At the DFT-HSE06 level, B2Cu2Hg3Se8Zn (C2) (remark: doubtful: it includes the strain energy of another functional's geometry) shows an energy of mixing from CuHg2BSe4 and CuZn2BSe4 in the I-4 structure of -2.455 meV/atom.